Computed values

1. ordered MnCoGe0.5Si0.5 (Pmc21, No. 26), transition: Curie: r²SCAN linear response mean-field Curie temperature from linear-response theory 938 K, paramagnetic Curie temperature θp from linear-response theory 585 K, energy width of the spin-wave dispersion from a linear-response (LR) calculation 828 meV, spin stiffness D from linear-response theory 201 meV Å²
2. Zr2Fe3Si (P63/mmc, No. 194), transition: Curie: r²SCAN linear response mean-field Curie temperature from linear-response theory 1106 K, paramagnetic Curie temperature θp from linear-response theory 1106 K, energy width of the spin-wave dispersion from a linear-response (LR) calculation 629 meV, spin stiffness D from linear-response theory 695 meV Å²
3. Fe12Rh (R-3, No. 148), transition: Curie: r²SCAN linear response mean-field Curie temperature from linear-response theory 2201 K, paramagnetic Curie temperature θp from linear-response theory 2195 K, energy width of the spin-wave dispersion from a linear-response (LR) calculation 639 meV, spin stiffness D from linear-response theory 492 meV Å²
4. FeCoSi (P-3m1, No. 164), transition: Curie: r²SCAN linear response mean-field Curie temperature from linear-response theory 1565 K, paramagnetic Curie temperature θp from linear-response theory 1274 K, energy width of the spin-wave dispersion from a linear-response (LR) calculation 914 meV, spin stiffness D from linear-response theory 535 meV Å²